Crystal & Case & Method & Remark & Thermochemical threshold energy at 0 K [eV] \\
\hline
the gas-phase dissociative electron attachment e⁻ + V(O)Me → VMe⁻ + O & - & ωB97M-V//ωB97X-D3(BJ) & not checked against measurements; unsure, as CCSD(T) disagrees & 5.58 \\
gas-phase dissociative electron attachment e⁻ + La(iPr-fmd) → La + iPr-fmd⁻ & iPr-fmd: N,N'-diisopropylformamidinato & r2SCAN-D4//ωB97X-D3(BJ) & not checked against measurements; a ground state's spin is unsure; an atom's spin-orbit lowering may be too small & 2.06 \\
electron-impact dissociative attachment of SnBr3I gas forming SnBr3 and I⁻ & - & r2SCAN-D4//ωB97X-D3(BJ) & not checked against measurements & -0.75 \\
the gas-phase dissociative electron attachment e⁻ + HfCl(NMe2)2 → Hf(NMe2)2 + Cl⁻ & - & r2SCAN-D4//ωB97X-D3(BJ) & not checked against measurements & 2.03 \\
the gas-phase dissociative electron attachment e⁻ + In(OH)3 → In(OH)2⁻ + OH & - & B2GP-PLYP-D3(BJ)//ωB97X-D3(BJ) & not checked against measurements & 1.07 \\
gas-phase ion-pair formation e⁻ + ZnMe(SMe) → ZnMe⁺ + SMe⁻ + e⁻ & - & B2GP-PLYP-D3(BJ)//ωB97X-D3(BJ) & not checked against measurements & 8.86 \\
the gas-phase ion-pair formation e⁻ + Rh(PF3)4 → Rh(PF3)3⁺ + PF3⁻ + e⁻ & - & PBE0-D3(BJ)//ωB97X-D3(BJ) & not checked against measurements & 8.93 \\
gas-phase dissociative electron attachment e⁻ + ZrCp → Zr⁻ + Cp & - & ωB97M-V//ωB97X-D3(BJ) & not checked against measurements; a ground state's spin is unsure; an atom's spin-orbit lowering may be too small & 3.69 \\
reaction SiH2(OH2)(g) + e⁻ → SiH(OH2)⁺(g) + H(g) + 2e⁻ & - & CCSD(T)//ωB97X-D3(BJ) & not checked against measurements & 9.65 \\
gas-phase ion-pair formation e⁻ + GaH(OMe) → GaH⁺ + OCH3⁻ + e⁻ & - & B2GP-PLYP-D3(BJ)//ωB97X-D3(BJ) & not checked against measurements & 9.27 \\
gas-phase dissociative electron attachment e⁻ + AlMe2(vinyl) → AlMe2⁻ + C2H3 & - & B2GP-PLYP-D3(BJ)//ωB97X-D3(BJ) & not checked against measurements & 3.10 \\
gas-phase dissociative ionization e⁻ + SiHMe2 → SiHMe⁺ + CH3 + 2 e⁻ & - & ωB97M-V//ωB97X-D3(BJ) & not checked against measurements & 10.94 \\